Formula, Space group, System, Functional, Remark, Energy relative to the C2 ordering [meV atom⁻¹]
monoclinic Nb₃TaP₄, Cc, "Cc ordered phase, 38% dissimilar pairs", PET-OMAD-S+D3(BJ) (machine-learned potential), -, 0.273
monoclinic Zn₅Mg₃O₈, Pm, -, rigid-ion Morse (force field), -, 0.595
orthorhombic AlGa₂In₂Sb₅, C222₁, -, DFT (LDA), doubtful: it includes the strain energy of another functional's geometry, 0.437
monoclinic NbTaLi₂O₆, C2/m, -, DFT-PBEsol, doubtful: it includes the strain energy of another functional's geometry, -0.677